* near-interface O vacancy with both H and F added, for a-HfO₂ on a-InGaZnO₄, 5.7 Å into the amorphous HfO2 from interface 1: HISS (remark: one site in one model; a lower structure may be missing; not checked against measurements) passivation reaction energy (negative if exothermic) exchanging atoms with H2 molecules and F2 molecules (Fermi level at mid-gap of amorphous InGaZnO4) -5.00 eV, passivation reaction energy (negative if exothermic) from HF (Fermi level at mid-gap of amorphous InGaZnO4) -1.96 eV
* O vacancy with added H and F near the interface of SiO2 on Si0.75Ge0.25(001) strained to Si, 0.3 Å into the Si0.75Ge0.25 from interface 1: HISS (remark: one site in one model; not checked against measurements) passivation reaction energy (negative if exothermic) exchanging atoms with H2 molecules and F2 molecules (Fermi level at mid-gap of Si0.75Ge0.25) -4.71 eV, passivation reaction energy (negative if exothermic) from HF (Fermi level at mid-gap of Si0.75Ge0.25) -1.67 eV
* an O vacancy with added H and F near the interface of amorphous SiO2 on amorphous InGaZnO4, 2.2 Å into the amorphous InGaZnO4 from interface 1: r2SCAN (remark: one site in one model; a lower structure may be missing; not checked against measurements) passivation reaction energy (negative if exothermic) exchanging atoms with H2 molecules and F2 molecules (Fermi level at mid-gap of amorphous InGaZnO4) -5.34 eV, passivation reaction energy (negative if exothermic) from HF (Fermi level at mid-gap of amorphous InGaZnO4) -2.52 eV